| Compound | Space group | System | Method | E_strain [meV atom⁻¹] | Half-trace of the in-plane stress tensor (compression negative) [GPa] |
|---|---|---|---|---|---|
| ordered Cd₀.₂₅Zn₀.₇₅S | Pm, No. 6 | -2.4% biaxial strain in the (100) plane, other dimensions held | Stillinger-Weber (force field) | 14.86 | -4.979 |